SnO2 (amorphous), one Ar atom by transition-state theory on r2SCAN+rVV10 (remark: not checked against measurements; a learned potential made the glass; uncertain by an order of magnitude or more; a real film may be far more permeable; in some cells a lower path may be missing, or what the saddle joins is unconfirmed, or the top is approximate, as no saddle converged) => log10 of the permeability in mol/(m s Pa) (dilute gas, 25 °C, median over 5 cells) -98.4, log10 of the permeability in mol/(m s Pa) (dilute gas, 200 °C, median over 5 cells) -67.3, log10 of the permeability in mol/(m s Pa) (dilute gas, 400 °C, median over 5 cells) -51.5